DFT results

GeS<sub>2</sub> (space group I-42d)
functional: HSE06
lattice constant a: 5.729 angstrom
cell parameter along the c axis: 9.019 angstrom
experiment: a = 5.48, c = 9.14 Å (II)

Au<sub>4</sub>In<sub>3</sub>Sb (space group Pmm2)
functional: r²SCAN
lattice constant a: 3.910 angstrom
lattice constant b: 4.128 angstrom
cell parameter along the c axis: 10.68 angstrom

SnSSe (space group P6<sub>3</sub>mc)
functional: r2SCAN+D3(BJ)
lattice constant a: 3.742 angstrom
cell parameter along the c axis: 12.22 angstrom
ρ<sub>calc</sub>: 5.150 g cm⁻³
mean nearest-neighbour distance: 2.628 angstrom
average interlayer spacing: 6.110 angstrom

RbYS2 (space group R-3m), K substituting for Rb, 1 in 7
functional: r²SCAN
lattice constant a: 4.063 angstrom
cell parameter along the c axis: 22.84 angstrom
mean distance between the dopant and its 6 nearest neighbours: 3.288 angstrom
atomic volume change ΔΩ/Ω<sub>0</sub>: -0.676 %

MnFe<sub>4</sub>Pt<sub>3</sub>Ni<sub>4</sub> (space group Pmmm)
functional: r²SCAN
lattice constant a: 3.641 angstrom
lattice constant b: 3.729 angstrom
cell parameter along the c axis: 11.25 angstrom

Ga<sub>2</sub>Al<sub>4</sub>As<sub>5</sub>Sb (space group R3), Si substituting for Ga (Si<sub>Ga</sub>) (next to 4 As), 1 in 8
functional: r²SCAN
lattice constant a: 7.034 angstrom
cell parameter along the c axis: 20.06 angstrom
mean distance between the dopant and its 4 nearest neighbours: 2.449 angstrom
atomic volume change ΔΩ/Ω<sub>0</sub>: 0.138 %

Sc6P2S3O (space group P-1), Se substituting for P, 1 in 6
functional: r²SCAN
lattice constant a: 3.637 angstrom
lattice constant b: 7.305 angstrom
cell parameter along the c axis: 8.188 angstrom
mean distance between the dopant and its 6 nearest neighbours: 2.669 angstrom
atomic volume change ΔΩ/Ω<sub>0</sub>: 0.645 %

ScAgGa (space group P31m), Au substituting for Ag (Au<sub>Ag</sub>) (next to 3 Ga and 6 Sc), 1 in 9
functional: r²SCAN
lattice constant a: 7.428 angstrom
cell parameter along the c axis: 3.446 angstrom
mean distance between the dopant and its 9 nearest neighbours: 2.800 angstrom
atomic volume change ΔΩ/Ω<sub>0</sub>: -0.132 %